Simulation summary

r2SCAN+rVV10 gives a free-standing (0001) film of 10 cation layers cut from wurtzite (P63mc) ZnO (2×2 cell, with 2 × (F⁻ added on the positive face and H⁺ added on the negative face) per 36 Å² cell) (remark: not checked against measurements) a cation layer 1–2 spacing change vs. bulk (layer 1 at the positive polar face) of 0.1 %, a cation layer 2–3 spacing change vs. bulk (layer 1 at the positive polar face) of 0.2 %, a cation layer 3–4 spacing change vs. bulk (layer 1 at the positive polar face) of 0.3 %, a cation layer 4–5 spacing change vs. bulk (layer 1 at the positive polar face) of 0.3 %, a cation layer 5–6 spacing change vs. bulk (layer 1 at the positive polar face) of 0.3 % and a cation layer 6–7 spacing change vs. bulk (layer 1 at the positive polar face) of 0.2 %.
r2SCAN+rVV10 predicts that an unsupported (110) nanosheet comprising 2 cationic layers of t-HfO2 (P42/nmc) (indices referred to a 3.6 × 3.6 × 5.2 Å cell, in-plane lattice parameters optimized, as-cut areas used, clean surfaces) (remark: this method missed its lab check; the film left that phase as it relaxed, and what it became depends on the search) has an interlayer relaxation between cation layers 1 and 2 relative to the bulk (numbered from the surface, averaged over both faces) of -5.2 %.
r2SCAN+rVV10 predicts that a substrate-free Hf0.5Zr0.5O2 film 6 cation layers thick, cut parallel to the (010) plane of the antipolar Pbca crystal (layered order with alternate Hf and Zr planes, 10.0 × 5.2 × 5.1 Å reference cell for indices, -3% biaxial lattice strain, no surface passivation) (remark: this method missed its lab check) has an interlayer relaxation between cation layers 1 and 2 relative to the bulk (numbered from the surface, averaged over both faces) of 0.3 %.
r2SCAN+rVV10 predicts that an unsupported ultrathin film of rutile-phase GeO2 (P42/mnm) consisting of 6 cation planes parallel to (101) (lattice relaxed parallel to the surface, original as-cut areas, both faces bare) (remark: this method missed its lab check) has an interlayer relaxation between cation layers 1 and 2 relative to the bulk (numbered from the surface, averaged over both faces) of -1.0 %, an interlayer relaxation between cation layers 2 and 3 relative to the bulk (numbered from the surface, averaged over both faces) of 1.4 % and an interlayer relaxation between cation layers 3 and 4 relative to the bulk (numbered from the surface, averaged over both faces) of 0.5 %.
r2SCAN+rVV10 gives a free-standing (001) film of 10 cation layers cut from rutile (P42/mnm) SnO2 (with 1 HF taken up on each face per 23 Å² cell) (remark: not checked against measurements; sensitive to the arrangement of H) a percent change in the distance between cation planes 1 and 2 with respect to the bulk (counting from the side with the higher vacuum level) of -6.8 %, a percent change in the distance between cation planes 2 and 3 with respect to the bulk (counting from the side with the higher vacuum level) of 3.7 %, a percent change in the distance between cation planes 3 and 4 with respect to the bulk (counting from the side with the higher vacuum level) of -2.2 %, a percent change in the distance between cation planes 4 and 5 with respect to the bulk (counting from the side with the higher vacuum level) of 1.5 %, a percent change in the distance between cation planes 5 and 6 with respect to the bulk (counting from the side with the higher vacuum level) of -1.3 % and a percent change in the distance between cation planes 6 and 7 with respect to the bulk (counting from the side with the higher vacuum level) of 1.5 %.